Calculated properties

- KScO2 [R-3m]: DFT-PBEsol lattice parameter a 3.206 Å, c lattice constant 18.20 Å, D_calc 3.568 g/cc, mean nearest-neighbor separation 2.281 Å, shortest interatomic contact 2.145 Å [experiment: a = 3.22, c = 18.3 Å (α-NaFeO2 type, powder), density 3.46 g/cm³ (α-NaFeO2 type, powder)]
- CsCl-type PdIn: SevenNet-l3i5 (machine-learned potential) cell volume per atom 18.1 Å³/atom
- Hf3ZrSe8 [P-3m1], Cl substituting for Se (site 3 of 4), 1 in 24: PBE+D3(BJ) substitution energy E_sub -0.47 eV
- TiSiC2 [P3m1], (11-20) surface, 6.4 Å film: vdW-DF-C09 ionization energy 4.13 eV
- GeSi2C2Sn [P3m1], Al substituting for Si (next to 4 C), 1 in 8: PET-OMat-S (machine-learned potential) substitution energy E_sub -0.90 eV
- SrPbHfTiO6 [I-4], vanadium replacing Ti, 1 out of 4: PBE0 calculated width of the largest electronic gap close to EF 1.905 eV, calculated electronic gap between occupied and empty levels 0.000 eV, net magnetic moment of the simulation cell (spin only) 1 μB, max. atomic spin moment ms 0.827 μB
- tetragonal γ-LiAlO2, (001) surface plane, 11.0 Å thick layer: PBE0@PBE ionization energy 8.05 eV
- GeSb2Se2Te2 [R3m], nanosheet, 2-layer slab: DFT (LDA) (remark: doubtful) electron affinity (EA) 4.73 eV